Q: What does LAK on r2SCAN geometries give for a Ga atom (bonded to 4 O; 3.95 Å from the defect) at an O vacancy (charge +2; the missing O was bonded to 1 In and 2 Ga; nearest metals Ga at 1.8 Å, In at 1.9 Å, Ga at 2.9 Å, Ga at 3.2 Å and In at 3.7 Å) in amorphous ternary oxide containing indium and gallium in a mole ratio of 1 to 1 (remark: such values missed their lab check; a learned potential made the glass)?
A: The gallium-71 quadrupolar coupling C_Q is -11.6 MHz.